Computed values

RPBE//r2SCAN+rVV10 predicts that the etch step (*O)3SiF + COF2(g) → (*O)2SiF2 + *OCOF (COF2 breaking the Si-O back bond) on α-cristobalite SiO2(101) with 4.9 single silanols per nm² (1.63 nm² cell) (remark: not checked against measurements) has an adsorption energy before reaction (negative if bound) of -0.03 eV, a reaction energy (from the separated reactants to the product) of 0.93 eV and a reaction energy (from the separated reactants to the product, at the best site found) of 0.77 eV. RPBE//r2SCAN+rVV10 predicts that the reaction AsH3(g) → AsH2* + H* (dissociative adsorption; AsH2 goes to the Ga atom and H to the Si atom) at the two atoms of one dimer (bare Si and bare Ga) on clean Si(001)-2x1 (2.36 nm² surface cell) (remark: not checked against measurements; the adsorbed state is at another site) has an adsorption energy before reaction (negative if bound) of -0.37 eV. HSE06-D3(BJ)//r2SCAN+rVV10 predicts that the reaction Si2H6(g) → Si2H5* + H* (dissociative adsorption) at facing atoms of two dimer rows (bare Si and bare Si) on clean Si(001)-2x1 (2.36 nm² surface cell) (remark: not checked against measurements) has an adsorption energy before reaction (negative if bound) of -0.83 eV. HSE06-D3(BJ)//r2SCAN+rVV10 gives the ligand transfer O* + SF4 → O-SF3* + F*, which hands F to a top Al atom (originally bonded to 3 O) on clean a-Al<sub>2</sub>O<sub>3</sub> (1.11 nm² surface cell) (remark: not checked against measurements; a ligand has nearly transferred in the adsorbed state; one patch of a glass that a learned potential made) an adsorption energy before reaction (negative if bound) of -1.08 eV. rev-vdW-DF2//r2SCAN+rVV10 gives the reaction Al(CH3)3(g) + NH2* → NH(Al(CH3)2)* + CH4(g) (exchange with a surface group; the two bonds swap partners) at a surface Ga atom on otherwise bare GaN(10-10) (with an H-terminated N neighbour, 1.32 nm² supercell) (remark: not checked against measurements) an adsorption energy before reaction (negative if bound) of -2.06 eV, a reaction energy (from the separated reactants to the separated products) of -1.68 eV, a reaction energy (from the separated reactants to the adsorbed products, before desorption) of -1.76 eV and a desorption energy of the gaseous product of 0.09 eV. HSE06-D3(BJ)//r2SCAN+rVV10 predicts that the reaction SiH4(g) → SiH3* + H* (dissociative adsorption) at the two atoms of one dimer (bare Ge and bare Ge) on clean Si(001)-2×1, with its top two layers of Ge (2.36 nm² cell) (remark: not checked against measurements) has an adsorption energy before reaction (negative if bound) of -0.43 eV and a reaction energy (from the separated reactants to the product) of -1.60 eV. HSE06-D3(BJ)//r2SCAN+rVV10 gives the etch step NF3(g) → F (on 1 Hf) + NF2 (on 1 Hf) (NF3 breaking its N-F bond) on bare m-HfO<sub>2</sub>(-111) surface (1.31 nm² surface cell) (remark: not checked against measurements) an adsorption energy before reaction (negative if bound) of -0.38 eV and a reaction energy (from the separated reactants to the product) of -0.74 eV. RPBE//r2SCAN+rVV10 predicts that the ligand transfer O* + SiF4 → O-SiF3* + F*, which hands F to a top Ga atom (originally bonded to 3 O) on clean (010)-oriented β-Ga<sub>2</sub>O<sub>3</sub> slab (1.37 nm² surface cell) (remark: not checked against measurements; the surface is metastable, as it has a lower form) has an adsorption energy before reaction (negative if bound) of -0.52 eV, a reaction energy (from the separated reactants to the product) of -0.87 eV and a reaction energy (from the separated reactants to the product, at the best site found) of -1.48 eV. rev-vdW-DF2//r2SCAN+rVV10 predicts that the reaction SiHCl3(g) → SiHCl2* + Cl* (dissociative adsorption; SiHCl2 goes to the Sn atom and Cl to the Si atom) at the two atoms of one dimer (bare Si and bare Sn) on otherwise H-covered Si(001)-2×1 (2.36 nm² cell) (remark: not checked against measurements) has an adsorption energy before reaction (negative if bound) of -0.40 eV and a reaction energy (from the separated reactants to the product) of -1.64 eV. RPBE//r2SCAN+rVV10 predicts that the reaction AlMe3 → AlMe2* + Me* (dissociative adsorption) on bare Cu(111) (0.88 nm² cell) (remark: not checked against measurements) has an adsorption energy before reaction (negative if bound) of 0.38 eV and a reaction energy (from the separated reactants to the product) of 0.42 eV. r2SCAN+rVV10 gives the reaction Hf-N-H* + Si2Cl6 → Hf-N-Si(SiCl3)Cl2* + HCl (next cycle's ligand exchange; following N-H* + HfCl4 → N-HfCl3* + HCl and then N-HfCl3* + NH3 → N-HfCl2(NH2)* + HCl and then N-HfCl2(NH2)* + NH3 → N-HfCl(NH2)2* + HCl and then N-HfCl(NH2)2* + NH3 → N-Hf(NH2)3* + HCl; the grafted Hf is bonded to one N and two NH2 of the surface; SiCl3 = trichlorosilyl) on β-Si<sub>3</sub>N<sub>4</sub>(0001) with mixed NH<sub>2</sub> (6.0 per nm²) and NH (6.0 per nm²) termination (1.50 nm² surface cell) (remark: not checked against measurements) an adsorption energy before reaction (negative if bound) of -1.80 eV, a reaction energy (from the separated reactants to the separated products) of -0.58 eV and a reaction energy (from the separated reactants to the separated products, at the best site found) of -1.23 eV. rev-vdW-DF2//r2SCAN+rVV10 predicts that the reaction MoO2Cl2 → MoO2Cl* + Cl* (dissociative adsorption) on bare TiN film surface, (100) orientation (1.16 nm² surface cell) (remark: not checked against measurements) has an adsorption energy before reaction (negative if bound) of -4.15 eV and a reaction energy (from the separated reactants to the product) of -3.52 eV. RPBE//r2SCAN+rVV10 gives the etch step HF(g) → F (on 1 Al) + H (on 1 Al and 2 Ru) (HF breaking its H-F bond) on unpassivated RuAl(110) surface (1.00 nm² surface cell) (remark: not checked against measurements; its electronic state is in doubt; r2SCAN+rVV10's magnetism here may be an artefact) an adsorption energy before reaction (negative if bound) of -0.02 eV and a reaction energy (from the separated reactants to the product) of -1.01 eV. ωB97M-V//r2SCAN+rVV10 predicts that the reaction O-H* + HfCl4 → O-HfCl3* + HCl (first ligand exchange) on hydroxylated MgO(111), with 13.1 bridging OH per nm² (0.91 nm² cell) (remark: not checked against measurements) has an adsorption energy before reaction (negative if bound) of -2.65 eV, a reaction energy (from the separated reactants to the separated products) of -2.19 eV, a reaction energy (from the separated reactants to the adsorbed products, before desorption) of -2.61 eV and a desorption energy of the gaseous product of 0.42 eV. RPBE//r2SCAN+rVV10 predicts that the reaction Si2H6(g) → SiH3* + SiH3* (dissociative adsorption) at the two atoms of one dimer (bare Si and bare Si) on H-precovered Si(001)-(2×1), reaction site excepted, with one C atom as the nearest non-bonded top-layer neighbour of like type (2.36 nm² surface cell) (remark: not checked against measurements) has an adsorption energy before reaction (negative if bound) of 0.14 eV and a reaction energy (from the separated reactants to the product) of -1.89 eV. HSE06-D3(BJ)//r2SCAN+rVV10 gives the reaction O-H* + Ti(OiPr)4 → O-Ti(OiPr)3* + iPrOH (first ligand exchange) on hydroxylated monoclinic ZrO<sub>2</sub>(001) with 7.5 bridging OH/nm² (1.07 nm² surface cell) (remark: not checked against measurements) an adsorption energy before reaction (negative if bound) of -2.57 eV, a reaction energy (from the separated reactants to the separated products) of -1.25 eV, a reaction energy (from the separated reactants to the separated products, at the best site found) of -2.49 eV, a reaction energy (from the separated reactants to the adsorbed products, before desorption) of -2.36 eV and a desorption energy of the gaseous product of 1.12 eV. HSE06-D3(BJ)//r2SCAN+rVV10 predicts that the reaction SiH2I2(g) → SiH2I* + I* (dissociative adsorption) at the two atoms of one dimer (bare Ge and bare Ge) on otherwise H-covered Ge(001)-2×1 (2.56 nm² cell) (remark: not checked against measurements) has an adsorption energy before reaction (negative if bound) of -0.92 eV and a reaction energy (from the separated reactants to the product) of -2.45 eV. rev-vdW-DF2//r2SCAN+rVV10 gives the reaction Si2H6(g) → SiH3* + SiH3* (dissociative adsorption; SiH3 goes to the Si atom and SiH3 to the Ge atom) at the two atoms of one dimer (bare Si and bare Ge) on hydrogen-covered Si<sub>0.75</sub>Ge<sub>0.25</sub> (001) surface with 2×1 periodicity, apart from the reaction site, with in-plane lattice constrained to silicon (ε = −1.0%) (2.36 nm² surface cell) (remark: not checked against measurements; one random arrangement of the alloy) an adsorption energy before reaction (negative if bound) of -0.43 eV and a reaction energy (from the separated reactants to the product) of -2.12 eV. r2SCAN+rVV10 gives the reaction GeH4(g) → GeH3* + H* (dissociative adsorption) at the two atoms of one dimer (bare Si and bare Si) on clean Si(001)-2x1, one P in the nearest non-bonded like site of the top layer (2.36 nm² surface cell) (remark: not checked against measurements) an adsorption energy before reaction (negative if bound) of -0.40 eV and a reaction energy (from the separated reactants to the product) of -2.45 eV. ωB97M-V//r2SCAN+rVV10 gives the reaction O-HfCl3* + H2O → O-HfCl2(OH)* + HCl (co-reactant's ligand exchange; following O-H* + HfCl4 → O-HfCl3* + HCl; the grafted Hf is bonded to two O and one OH of the surface) on amorphous Ta2O5 with 4.7 OH per nm² (1.27 nm² cell) (remark: not checked against measurements; one patch of a glass that a learned potential made) an adsorption energy before reaction (negative if bound) of -0.96 eV and a reaction energy (from the separated reactants to the separated products, at the best site found) of 0.13 eV. RPBE//r2SCAN+rVV10 predicts that the reaction H(g) + H* → H2(g) (abstraction by a radical) at a surface P atom on H-capped In<sub>0.5</sub>Ga<sub>0.5</sub>P(001)-2×2 (each dimer carrying one hydrogen atom, supercell area 1.28 nm²) (remark: not checked against measurements; an electron probably moves on adsorption; one random arrangement of the alloy; the surface has already gained unpaired spins) has an adsorption energy before reaction (negative if bound) of -0.74 eV. RPBE//r2SCAN+rVV10 gives the ligand transfer F* + B(CH3)3 → CH3* + BF(CH3)2, which hands CH3 to a top Hf atom (originally bonded to 6 F) on (100) facet of HfF<sub>4</sub> (1.52 nm² surface cell) (remark: not checked against measurements) an adsorption energy before reaction (negative if bound) of 0.56 eV, a reaction energy (from the separated reactants to the separated products) of 0.81 eV, a reaction energy (from the separated reactants to the adsorbed products, before desorption) of 1.13 eV and a desorption energy of the gaseous product of -0.32 eV. HSE06-D3(BJ)//r2SCAN+rVV10 predicts that the etch step *Ni + *OH + HCl(g) → *Ni-Cl + H2O(g) (HCl turning OH into H2O; once the site has reacted with 1 HCl) on unpassivated NiO(100) surface (1.38 nm² surface cell) (remark: not checked against measurements; no Hubbard U) has an adsorption energy before reaction (negative if bound) of -0.59 eV, a reaction energy (from the separated reactants to the separated products) of -0.03 eV, a reaction energy (from the separated reactants to the adsorbed products, before desorption) of 0.06 eV and a desorption energy of the gaseous product of -0.09 eV. HSE06-D3(BJ)//r2SCAN+rVV10 predicts that the etch step *Ge + *OH + HF(g) → *Ge-F + H2O(g) (HF turning OH into H2O; once the site has reacted with 1 HF) on bare rutile GeO2(110) (1.07 nm² cell) (remark: not checked against measurements; sensitive to the slab's thickness) has an adsorption energy before reaction (negative if bound) of -0.51 eV, a reaction energy (from the separated reactants to the separated products) of 1.48 eV, a reaction energy (from the separated reactants to the separated products, at the best site found) of 0.33 eV and a reaction energy (from the separated reactants to the adsorbed products, before desorption) of -0.50 eV.